{"formula": "CrSiO2", "sg": "P2/c", "xc": "r2SCAN+U", "G [GPa]": 90.8, "Young's modulus [GPa]": 227, "Poisson's coefficient ν": 0.25, "density ρ [g/cm^3]": 4.36, "incompressibility K [GPa]": 149, "universal anisotropic index": 0.68}
{"formula": "LaZn4", "sg": "Cmcm", "xc": "DFT (r2SCAN)", "nearest-neighbour Zn–Zn distance [Å]": 2.49, "nearest-neighbour bond length d(La–Zn) [Å]": 3.25}
{"formula": "La2TaRh3Ge4", "sg": "P-4m2", "xc": "DFT (r2SCAN)", "formation energy [eV atom⁻¹]": -0.79}
{"formula": "LaNiPdGa2", "sg": "P4/nmm", "xc": "DFT (r2SCAN)", "nearest-neighbour bond length d(Ni–Ga) [Å]": 2.41, "nearest-neighbour bond length d(Pd–Ga) [Å]": 2.54, "nearest-neighbour bond length d(La–Ni) [Å]": 3.20}
{"formula": "Y4Fe4Co12B3C", "sg": "P-6m2", "xc": "DFT (r2SCAN)", "volume per atom [A^3/atom]": 12.5}
{"formula": "CaRhGa5", "sg": "P4/mmm", "xc": "DFT (r2SCAN)", "mean Bader charge on calcium atoms [e]": 1.25, "mean Bader charge on rhodium atoms [e]": -1.07, "mean Bader charge on gallium atoms [e]": -0.04}
{"formula": "Y2PdZn16", "sg": "R3m", "xc": "DFT (r2SCAN)", "Re(ε) at 633 nm": -2.9, "optical dielectric constant (imaginary part, 633 nm)": 18}
{"formula": "Ba3Y2O5Cl2", "sg": "I4/mmm", "xc": "DFT (r2SCAN)", "G [GPa]": 34.7, "Young's modulus [GPa]": 89.6, "Poisson's coefficient ν": 0.29, "density ρ [g/cm^3]": 5.05, "incompressibility K [GPa]": 69.5, "universal anisotropic index": 0.70}
{"formula": "BPBr6", "sg": "Pnma", "xc": "r2SCAN+rVV10 shifted to the HSE06 gap", "direct-transition absorption onset at α = 1 × 10⁴ cm⁻¹ [eV]": 4.12, "calculated energy difference ΔE (absorption onset minus band gap) [eV]": 0.20, "direct-transition absorption onset at α = 10 × 10⁴ cm⁻¹ [eV]": 4.33, "direct absorption coefficient at 589 nm [per μm]": 0.00, "limiting efficiency of a 0.5-micrometre-thick solar cell based on the direct absorption spectrum [%]": 0.0}
{"formula": "TiNbVAl", "sg": "F-43m", "xc": "DFT (r2SCAN)", "C11 [GPa]": 185, "C12 [GPa]": 103, "C44 [GPa]": 93.5}
{"formula": "Ti4TaGe3", "sg": "I4/mcm", "xc": "DFT (r2SCAN)", "partial DOS of Ti 3d states at EF per eV and Ti atom": 0.95, "partial DOS of Ta 5d states at EF per eV and Ta atom": 0.91, "partial DOS of Ge 4s states at EF per eV and Ge atom": 0.007, "partial DOS of Ge 4p states at EF per eV and Ge atom": 0.097}
{"formula": "C4H10Cl2CuN2O4", "sg": "C2/c", "xc": "r2SCAN+rVV10", "separation of the two highest valence bands in the VBM spin channel [eV]": 0.01}
{"formula": "MnFeAlB2", "sg": "Amm2", "xc": "DFT (r2SCAN)", "C11 [GPa]": 357, "C12 [GPa]": 77.3, "C13 [GPa]": 101, "C22 [GPa]": 406, "C23 [GPa]": 134, "C33 [GPa]": 362}
{"formula": "BaLaPdS3", "sg": "Cmcm", "xc": "r2SCAN+rVV10", "unscreened Drude ħω_p [eV]": 1.87, "minimum unscreened ħω_p over polarizations [eV]": 1.06, "first (lowest) plasmon energy [eV]": 1.27, "photon-energy span of the clear window above the plasmon [eV]": 0.05, "solar energy absorption of an opaque layer [%]": 74, "VLT (10 nm film) [%]": 80}
{"formula": "Y3Ir2Ge3", "sg": "Cmcm", "xc": "DFT (r2SCAN)", "nearest-neighbour bond length d(Ir–Ge) [Å]": 2.48, "nearest-neighbour bond length d(Y–Ir) [Å]": 2.99, "nearest-neighbour bond length d(Y–Ge) [Å]": 3.00}
{"formula": "Ba8RhAu2In", "sg": "P2/m", "xc": "DFT (r2SCAN)", "partial DOS of Ba 5d states at EF per eV and Ba atom": 0.76, "partial DOS of Rh 4d states at EF per eV and Rh atom": 0.11, "partial DOS of Au 5d states at EF per eV and Au atom": 0.017, "partial DOS of In 5s states at EF per eV and In atom": 0.097, "partial DOS of In 5p states at EF per eV and In atom": 1.17}
{"formula": "Y7Ta3O18", "sg": "P-1", "xc": "DFT (r2SCAN)", "slope of Eg versus pressure [meV/GPa]": -3.8, "calculated band-gap deformation potential dE_g/d ln V [eV]": 0.65, "calculated logarithmic volume derivative of the minimum direct bandgap [eV]": -1.38, "incompressibility K [GPa]": 170}
{"formula": "Ba2Sn3Bi4", "sg": "P-1", "xc": "r2SCAN+rVV10", "wavelength of the reflectance dip [nm]": 400, "reflectivity at the dip [%]": 48}
{"formula": "Mg5MnS6", "sg": "C2/m", "xc": "DFT (r2SCAN)", "nearest-neighbour bond length d(Mg–S) [Å]": 2.60, "nearest-neighbour bond length d(Mn–S) [Å]": 2.60}
{"formula": "Ti2FeNiPt2Ga2", "sg": "P-4m2", "xc": "DFT (r2SCAN)", "plasma frequency ωp [eV]": 3.10, "√⟨v_F²⟩ [×10⁵ m/s]": 3.26, "ρλ [×10⁻¹⁶ Ω m²]": 17.7, "minimum plasma energy ħω_p [eV]": 3.08, "maximum plasma frequency [eV]": 3.12, "best-axis ρλ [×10⁻¹⁶ Ω m²]": 17.2}
{"formula": "Sr2C3", "sg": "Fdd2", "xc": "DFT (r2SCAN)", "volume per atom [A^3/atom]": 18.9}
{"formula": "BaIr2Zn", "sg": "R3m", "xc": "DFT (r2SCAN)", "G [GPa]": 33.9, "Young's modulus [GPa]": 90.6, "Poisson's coefficient ν": 0.33, "density ρ [g/cm^3]": 10.3, "incompressibility K [GPa]": 81.5, "universal anisotropic index": 7.1}
{"formula": "Ti3Ta2Co2", "sg": "C2/m", "xc": "DFT (r2SCAN)", "remark": "metallic, and in good metals electrons carry most of the heat", "B/G ratio": 3.40, "vl [km/s]": 4.86, "shear-wave speed cs [km/s]": 2.23, "mean acoustic wave velocity [km/s]": 2.52, "T_Debye [K]": 302, "minimal lattice thermal conductivity (k_min) [W/m·K]": 0.84}
{"formula": "La2PH2I", "sg": "P-3m1", "xc": "r2SCAN shifted to the HSE06 gap", "refractive index perpendicular to the c axis at 589 nm": 3.19, "refractive index nc at 589 nm": 3.24}
{"formula": "V3CrC", "sg": "C2/m", "xc": "DFT (r2SCAN)", "plasma frequency ωp [eV]": 1.98, "√⟨v_F²⟩ [×10⁵ m/s]": 2.27, "ρλ [×10⁻¹⁶ Ω m²]": 30.9, "minimum plasma energy ħω_p [eV]": 1.74, "maximum plasma frequency [eV]": 2.27, "best-axis ρλ [×10⁻¹⁶ Ω m²]": 25.3}
{"formula": "PbMnIn4S8", "sg": "R3m", "xc": "hybrid DFT (HSE06)", "calculated VBM–CBM gap [eV]": 0.00}
{"formula": "BaAu2GeSe2S2", "sg": "C2", "xc": "r2SCAN+rVV10", "E_above_hull [meV per atom]": 29, "atomization energy per atom [eV atom⁻¹]": 4.00, "density ρ [g/cm^3]": 6.58, "formation energy E_f calculated with spin–orbit coupling (SOC) [eV atom⁻¹]": -0.802}
{"formula": "Bi3O5", "sg": "C2/m", "xc": "DFT (r2SCAN)", "remark": "metallic, and in good metals electrons carry most of the heat", "B/G ratio": 2.22, "vl [km/s]": 3.34, "shear-wave speed cs [km/s]": 1.77, "mean acoustic wave velocity [km/s]": 1.98, "T_Debye [K]": 233, "minimal lattice thermal conductivity (k_min) [W/m·K]": 0.60}
{"formula": "LaTa2Ru2", "sg": "I4/mmm", "xc": "DFT (r2SCAN)", "DOS at EF with SOC [per eV per atom]": 0.75, "cohesive energy with SOC [eV atom⁻¹]": 6.51}
{"formula": "Cs2KTl3F6", "sg": "C2/m", "xc": "r2SCAN+SOC", "energy separation of the spin-split valence bands [meV]": 0.00, "spin-splitting parameter α of the valence band [eV Å]": 0.00, "CB spin splitting [meV]": 0.00, "SOC-induced spin-splitting parameter α (conduction band) [eV Å]": 0.00}
{"formula": "Y2PdPtAl4", "sg": "Amm2", "xc": "DFT (r2SCAN)", "remark": "metallic, and in good metals electrons carry most of the heat", "B/G ratio": 1.71, "vl [km/s]": 5.25, "shear-wave speed cs [km/s]": 3.00, "mean acoustic wave velocity [km/s]": 3.34, "T_Debye [K]": 372, "minimal lattice thermal conductivity (k_min) [W/m·K]": 0.88}
{"formula": "Th2S5", "sg": "Pbcn", "xc": "DFT (r2SCAN)", "a-axis hole effective mass [m_0]": 0.31, "effective hole mass along the crystallographic c axis [m_0]": 0.34, "hole effective mass along the b axis [m_0]": 4.7}